Calculated properties

crystal	symmetry	method	result
BaAc2Te2Se	Immm	r²SCAN+rVV10	width of the transparency window above the lowest plasmon 1.30 eV; width of the hyperbolic energy window 0.00 eV; C*ab 17; L* 33; CIELAB a* 7; yellowness (b*) -15
cubic MoReO₆	Fm-3m, no. 225	DFT-r2SCAN	width of the transparency window above the lowest plasmon 0.68 eV; width of the hyperbolic energy window 0.00 eV; C*ab 32; L* 44; CIELAB a* -9; yellowness (b*) -30
cubic ZrCu₂Hg	Fm-3m, no. 225	DFT-r2SCAN	width of the transparency window above the lowest plasmon 0.02 eV; width of the hyperbolic energy window 0.00 eV; C*ab 7; L* 69; CIELAB a* 7; yellowness (b*) -3
NaLi5Sn2	I41/amd	DFT-r2SCAN	width of the transparency window above the lowest plasmon 0.63 eV; width of the hyperbolic energy window 0.00 eV; C*ab 55; L* 42; CIELAB a* 44; yellowness (b*) -34
B2 AuZn	-	DFT-r2SCAN	width of the transparency window above the lowest plasmon 0.00 eV; width of the hyperbolic energy window 0.00 eV; C*ab 2; L* 85; CIELAB a* 1; yellowness (b*) 0.00
CaPd2Si2	I4/mmm	DFT-r2SCAN	width of the transparency window above the lowest plasmon 0.00 eV; width of the hyperbolic energy window 0.00 eV; L* 81; minimum plasma frequency over polarization directions 5.19 eV
LiCu3S8	R-3	DFT-r2SCAN	width of the transparency window above the lowest plasmon 0.00 eV; width of the hyperbolic energy window 0.00 eV; C*ab 29; L* 38; CIELAB a* 18; yellowness (b*) -22
orthorhombic CsKAu	Pnma, no. 62	DFT-r2SCAN	width of the transparency window above the lowest plasmon 0.00 eV; width of the hyperbolic energy window 0.00 eV; C*ab 55; L* 62; CIELAB a* 27; yellowness (b*) 48
IrBr2F2	Cmmm	DFT-r2SCAN	width of the transparency window above the lowest plasmon 0.41 eV; width of the hyperbolic energy window 0.03 eV; C*ab 10; L* 53; CIELAB a* -1; yellowness (b*) 10
orthorhombic SrPtIn₂	Cmcm, no. 63	DFT-r2SCAN	width of the transparency window above the lowest plasmon 8.51 eV; width of the hyperbolic energy window 0.00 eV; C*ab 4; L* 76; CIELAB a* 2; yellowness (b*) -4
rhombohedral SrCu₂Si	R-3m, no. 166	DFT-r2SCAN	width of the transparency window above the lowest plasmon 0.00 eV; width of the hyperbolic energy window 0.00 eV; C*ab 28; L* 81; CIELAB a* -5; yellowness (b*) 27
trigonal KCu₈Se₈	P-3m1, no. 164	r²SCAN+rVV10	width of the transparency window above the lowest plasmon 0.00 eV; width of the hyperbolic energy window 0.00 eV; C*ab 10; L* 53; CIELAB a* 3; yellowness (b*) 9